r2SCAN+rVV10 predicts that a shorted capacitor of tetragonal (P4mm) PbTiO3 (001) between Au(001) electrodes (16 cation planes thick, ending in TiO2 below and PbO above, fcc Au strained to fit the film, abrupt single-domain model, polarized toward the top interface, reached by spontaneous reversal from the opposite polarity, at the interface that the polarization points away from) (remark: not checked against measurements; the electrode is strained by up to 5.7%; the film reconstructed here) has an areal density of O(film)–Au(electrode) contacts of 13.3 per nm², a d_min(O_film–Au_electrode) of 2.26 angstrom, an average O–Au contact length (O in the film, Au in the electrode) of 2.26 angstrom, an areal density of Ti(film)–Au(electrode) contacts of 26.6 per nm², a d_min(Ti_film–Au_electrode) of 3.20 angstrom and an average Ti–Au contact length (Ti in the film, Au in the electrode) of 3.21 angstrom.